Simulation summary

Q: What does PET-MAD-S 1.6 (machine-learned potential) give for Y3ZnGa2 [P-3m1]?
A: The lowest optical phonon frequency at Γ (imaginary shown as negative) is 50.41 cm^-1.

Task: estimate the DFT-LDA result for In2Rh [Fm-3m, No. 225].
Answer: lowest optical phonon frequency at Γ (imaginary shown as negative) 148.4 cm^-1

Task: estimate the DFT (PBEsol) result for NiCo2 [I4/mmm, No. 139].
Answer: lowest optical phonon frequency at Γ (imaginary shown as negative) 181.5 cm^-1

Q: What does PET-MAD-S 1.6 (machine-learned potential) give for TiZr2HfN4 [C2/m, No. 12]?
A: The lowest optical phonon frequency at Γ (imaginary shown as negative) is 131.3 cm^-1.

Task: estimate the PET-OMat-S (machine-learned potential) result for Nb4GaSb2 [I4/mcm].
Answer: lowest optical phonon frequency at Γ (imaginary shown as negative) 74.63 cm^-1

Q: What does DFT (PBEsol) give for Ga2Pd7Sc [I4/mmm, No. 139]?
A: The lowest optical phonon frequency at Γ (imaginary shown as negative) is 77.91 cm^-1.

Q: What does DFT (PBEsol) give for MnHf3N [Cmcm, No. 63]?
A: The lowest optical phonon frequency at Γ (imaginary shown as negative) is 83.40 cm^-1.

Q: What does DFT (PBEsol) give for Al3CuPd4 [P4/mmm, No. 123]?
A: The lowest optical phonon frequency at Γ (imaginary shown as negative) is 77.86 cm^-1.

Q: What does PET-OMat-S (machine-learned potential) give for ZnAg2Sc [Cmcm, No. 63]?
A: The lowest optical phonon frequency at Γ (imaginary shown as negative) is 27.90 cm^-1.

Task: estimate the PET-OMAD-S (machine-learned potential) result for Al4Ru5Nb [P4/mmm, No. 123].
Answer: lowest optical phonon frequency at Γ (imaginary shown as negative) 75.41 cm^-1

Q: What does SevenNet-l3i5 (machine-learned potential) give for SrCO3 [P21/m, No. 11]?
A: The lowest optical phonon frequency at Γ (imaginary shown as negative) is 59.31 cm^-1.

Task: estimate the DFT (PBEsol) result for Pt2PdTe6 [P-31m].
Answer: lowest optical phonon frequency at Γ (imaginary shown as negative) 79.81 cm^-1

Q: What does MEAM (force field) give for Fe5Cr2 [I4/mmm, No. 139]?
A: The lowest optical phonon frequency at Γ (imaginary shown as negative) is 120.9 cm^-1.

Task: estimate the r2SCAN meta-GGA result for Ni6PdCo3 [P21/m, No. 11].
Answer: lowest optical phonon frequency at Γ (imaginary shown as negative) 108.8 cm^-1

Q: What does DFT (PBEsol) give for CoSrO6At [P312, No. 149]?
A: The lowest optical phonon frequency at Γ (imaginary shown as negative) is 119.8 cm^-1.

Q: What does DFT (PBEsol) give for ZnCu2Au [Pmmm, No. 47]?
A: The lowest optical phonon frequency at Γ (imaginary shown as negative) is 93.14 cm^-1.

Task: estimate the MACE-MPA-0 (machine-learned potential) result for HfSc2B6 [P6/mmm, No. 191].
Answer: lowest optical phonon frequency at Γ (imaginary shown as negative) 188.7 cm^-1

Q: What does Stillinger-Weber (force field) give for ZnHg2Cd2S5 [Cm, No. 8]?
A: The lowest optical phonon frequency at Γ (imaginary shown as negative) is 59.95 cm^-1.

Q: What does SevenNet-l3i5 (machine-learned potential) give for Pb4SnS3Se2 [Imm2]?
A: The lowest optical phonon frequency at Γ (imaginary shown as negative) is -113.1 cm^-1.

Task: estimate the PET-OMAD-S (machine-learned potential) result for Mo2W2Nb3 [R-3m, No. 166].
Answer: lowest optical phonon frequency at Γ (imaginary shown as negative) 123.0 cm^-1

Q: What does PET-OMat-S (machine-learned potential) give for Ga2ZnPd2Y [P-3m1, No. 164]?
A: The lowest optical phonon frequency at Γ (imaginary shown as negative) is 83.33 cm^-1.

Q: What does DFT (PBEsol) give for ordered Zr0.5Ti1.5Ge [I4mm, No. 107]?
A: The lowest optical phonon frequency at Γ (imaginary shown as negative) is 115.2 cm^-1.

Task: estimate the DFT (PBEsol) result for BiCa2Sb [R3m, No. 160].
Answer: lowest optical phonon frequency at Γ (imaginary shown as negative) 69.14 cm^-1

Task: estimate the DFT (PBEsol) result for AlGa2PtLa [Imm2, No. 44].
Answer: lowest optical phonon frequency at Γ (imaginary shown as negative) 69.29 cm^-1